Computed values

[rVV10] orthorhombic C₂₆H₁₈N₄Ni [Cmc2₁]: calculated smallest direct gap = 1.302 eV
[r²SCANh] monoclinic C₂₈H₁₄O₆ [P2₁/c], pressure: 2 GPa: calculated smallest direct gap = 1.039 eV
[HSEsol] monoclinic Ge₃Se₈Sr₂ [C2/m], pressure: 4 GPa: calculated smallest direct gap = 0.393 eV
[TM] monoclinic zinc mercury sulfide Zn₃Hg₅S₈ [Pm], constrained to the Zn₃Cd₅S₈ lattice: calculated smallest direct gap = 0.352 eV
[GGA-PBEsol] Mg2AlBiO6 [R3], -0.8% biaxial strain in the (0001) plane: calculated smallest direct gap = 1.680 eV
[HSE03] monoclinic tantalum telluride Ta₂Te₉ [C2/c]: calculated smallest direct gap = 0.652 eV
[HSE06] Na2SeS [P63mc], +1.6% biaxial strain in the (10-10) plane: calculated smallest direct gap = 1.790 eV, hole effective mass (harmonic mean over directions) = 0.874 m_0, elastic strain energy = 1.425 meV atom⁻¹, average in-plane stress (tensile positive) = 0.697 GPa
[GGA-PBEsol] rhombohedral AsInS₂ [R3m]: calculated smallest direct gap = 0.756 eV
[r²SCAN+D3(BJ)] monoclinic zirconium platinum sulfide ZrPtS₄ [P2/m], -0.5% strain applied along the [001] axis: calculated smallest direct gap = 1.133 eV
[r²SCAN] monoclinic Al₅As₂GaP₄ [Cm], +1% (001) biaxial strain: calculated smallest direct gap = 1.889 eV
[LDA] orthorhombic magnesium lead zinc telluride MgPb₂Zn₃Te₆ [Pmm2], constrained to the MgCd₂Zn₃Te₆ lattice: calculated smallest direct gap = 0.759 eV
[HSE06] TiGeO4 [I-4], +0.75% biaxial strain in the (001) plane: calculated smallest direct gap = 6.342 eV
[HSE06] rhombohedral Cd₃Hg₂SSe₄ [R3m]: calculated smallest direct gap = 0.579 eV
[PBE0] trigonal SiSn [P3̄m1], +1% strain applied along the [112̄0] axis (remark: doubtful): calculated smallest direct gap = 1.422 eV
[SCAN0] triclinic C₂₈H₁₂F₄N₄O₂S₂ [P1̄]: calculated smallest direct gap = 1.518 eV
[HSE06] monoclinic aluminum tungsten oxide Al₂W₂O₇ [C2/m], pressure: 10 GPa (remark: doubtful): calculated smallest direct gap = 0.613 eV